Calculated properties

InGaZnO4 (amorphous, low density, 5.53 g/cm³), O atom (bonded to 1 In, 1 Ga and 1 Zn; 2.76 Å from the defect) at an O vacancy holding one H (charge -1; as H on metal; the missing O was bonded to 3 In and 1 Ga; nearest metals Ga at 1.9 Å, In at 2.6 Å, In at 2.7 Å, In at 3.1 Å and Ga at 3.2 Å)
functional: LAK on r²SCAN geometries
remark: such values missed their lab check; a learned potential made the glass; metals trap two of the electrons, and in HSE06 such forms are almost never as stable as charge +1; includes a lasting rearrangement of the glass
C_Q (e²qQ/h) of ¹⁷O: 4.06 MHz